Calculations on a neutral magnesium self-interstitial (Mg_i) in intermetallic MgPt6Bi in #123 (32-atom cell, from the pure elements) with r²SCAN+SOC (remark: doubtful: it includes the strain energy of another functional's geometry) yield a formation energy of 2.47 eV.
Calculations on a neutral silver-site vacancy (V_Ag) (12-fold site) in silver gold sulfide (Ag3AuS2) in #15 (24-atom cell, from the pure elements) with HSE06 (remark: doubtful: it includes the strain energy of another functional's geometry) yield a formation energy of 0.84 eV.
Calculations on neutral antisite scandium on the zinc sublattice (Sc_Zn) (site 2 of 3) in intermetallic Sc3Pd2Zn7 in #12 (36-atom cell, from the pure elements) with PBEsol yield a formation energy of 0.32 eV.
With HSE06, we obtain for a neutral tellurium-site vacancy (V_Te) (next to 2 Ti and 1 Zr) in a sheet of zirconium titanium telluride (Zr2TiTe6) (27-atom cell, from the pure elements) (remark: doubtful: it includes the strain energy of another functional's geometry) a formation energy of 2.19 eV.
Calculations on a neutral aluminum-site vacancy (V_Al) (site 1 of 3) in intermetallic TiRh6Al5 in #65 (36-atom cell, from the pure elements) with rev-vdW-DF2 (remark: doubtful: it includes the strain energy of another functional's geometry) yield a formation energy of 1.99 eV.
Calculations on the neutral nitrogen interstitial (N_i) in tungsten molybdenum germanide (WMo9Ge6) in #5 (32-atom cell, from the pure elements) with r2SCAN yield a formation energy of 1.51 eV.
Calculations on neutral antisite nickel on the tellurium sublattice (Ni_Te) in nickel indium telluride (Ni5InTe) in #123 (28-atom cell, from the pure elements) with r²SCAN+rVV10 yield a formation energy of 2.05 eV.
With PBEsol, we obtain for neutral antisite magnesium on the germanium sublattice (Mg_Ge) in Al2MgGeN4 in #6 (32-atom cell, from the pure elements) a formation energy of 2.36 eV.
Calculations on neutral antisite iron on the silicon sublattice (Fe_Si) in uranium iron silicide (UFeSi) in #62 (24-atom cell, from the pure elements) with PET-OMat-S (machine-learned potential) yield a formation energy of 1.90 eV.
With SCAN, we obtain for a neutral B interstitial in Ta5Al3 in Fmmm (32-atom cell, Al-rich) (remark: doubtful: it includes the strain energy of another functional's geometry) a formation energy of 0.13 eV.
Calculations on a neutral calcium-site vacancy (V_Ca) in calcium titanium oxide (Ca2TiO4) in #70 (28-atom cell, from the pure elements) with LDA (remark: doubtful: it includes the strain energy of another functional's geometry) yield a formation energy of 10.13 eV.
Calculations on a neutral nitrogen-site vacancy (V_N) (next to 3 Al and 1 In) in indium aluminum nitride (InAlN2) in #156 (36-atom cell, from the pure elements) with HSE06 (remark: doubtful: it includes the strain energy of another functional's geometry) yield a formation energy of 4.23 eV.
With PBEsol, we obtain for a neutral rhodium-site vacancy (V_Rh) (next to 4 Ni and 8 Rh) in intermetallic Rh3Ni2 in #139 (25-atom cell, Ni-rich) a formation energy of 1.87 eV.
With r2SCAN, we obtain for neutral antisite tellurium on the sulfur sublattice (Te_S) in In2GeSTe2 in #156 (24-atom cell, from the pure elements) a formation energy of 0.34 eV.
With HSE06, we obtain for a neutral O vacancy (site 6 of 8) in NbTi3O8 in Cm (36-atom cell, from the pure elements) (remark: doubtful: it includes the strain energy of another functional's geometry) a formation energy of 5.61 eV.
With r2SCAN, we obtain for neutral antisite vanadium on the ruthenium sublattice (site 1 of 3) in intermetallic V2Ru3Ir3 in #6 (32-atom cell, from the pure elements) a formation energy of -0.59 eV.
Calculations on a neutral N interstitial in MgRhSi2 in Cmcm (32-atom cell, from the pure elements) with r2SCAN yield a formation energy of -0.44 eV.
With r²SCAN+D3(BJ), we obtain for a neutral S vacancy (site 2 of 3) in Zn8S3Se3Te2 in P3m1 (48-atom cell, from the pure elements) a formation energy of 4.39 eV.
With r2SCAN, we obtain for neutral antisite indium on the antimony sublattice (In_Sb) (next to 1 Al and 3 Ga) in indium gallium aluminum antimonide (In2Ga4AlSb7) in #44 (28-atom cell, from the pure elements) a formation energy of 1.64 eV.
Calculations on a neutral Pt interstitial in SrZr2Pt2 in I4/mmm (25-atom cell, from the pure elements) with r²SCAN+D3(BJ)+SOC (remark: doubtful: it includes the strain energy of another functional's geometry) yield a formation energy of -0.70 eV.
With r²SCAN+rVV10, we obtain for a neutral oxygen-site vacancy (V_O) (5-fold site) in strontium chromium niobium oxide (Sr2CrNbO6) in #12 (30-atom cell, from the pure elements) (remark: not the ground state; doubtful: it includes the strain energy of another functional's geometry) a formation energy of 6.13 eV.
Calculations on a neutral scandium-site vacancy (V_Sc) (site 3 of 3) in Sc5SbTe5 in #2 (33-atom cell, from the pure elements) with PET-OMat-S (machine-learned potential) yield a formation energy of 1.40 eV.
Calculations on a neutral silicon-site vacancy (V_Si) in GeSi4O10 in #22 (30-atom cell, from the pure elements) with PBEsol (remark: doubtful: two programs disagree under PBEsol) yield a formation energy of 12.64 eV.
With r2SCAN, we obtain for a neutral indium-site vacancy (V_In) (site 3 of 3) in intermetallic Sc3In5 in #65 (32-atom cell, In-rich) a formation energy of 1.61 eV.
Calculations on a neutral germanium-site vacancy (V_Ge) (site 1 of 3) in tin germanide (Sn2Ge3) in #12 (30-atom cell, Ge-rich) with PBEsol yield a formation energy of 1.24 eV.
With PBEsol, we obtain for a neutral antimony-site vacancy (V_Sb) in Al5P4Sb in #82 (40-atom cell, from the pure elements) a formation energy of 3.48 eV.
Calculations on a neutral cadmium self-interstitial (Cd_i) in Cd4S3Se in #6 (32-atom cell, from the pure elements) with PBEsol yield a formation energy of 1.99 eV.
With MACE-MPA-0 (machine-learned potential), we obtain for a neutral Co-on-Sn antisite in La5CoSn in P4/mmm (28-atom cell, from the pure elements) a formation energy of 2.54 eV.
Calculations on a neutral Zr vacancy in ZnZr in Pm-3m (32-atom cell, Zr-rich) with r2SCAN yield a formation energy of 2.40 eV.
Calculations on the neutral oxygen interstitial (O_i) in intermetallic Ir8Pt in #139 (27-atom cell, Ir-rich) with r²SCAN+D3(BJ) yield a formation energy of 2.80 eV.
Calculations on the neutral hydrogen interstitial (H_i) in zirconium nitride (Zr2N) in #164 (27-atom cell, N-rich) with PBEsol yield a formation energy of -1.27 eV.
Calculations on a neutral silver self-interstitial (Ag_i) in intermetallic Au2Ag in #141 (24-atom cell, Ag-rich) with PBEsol yield a formation energy of 4.43 eV.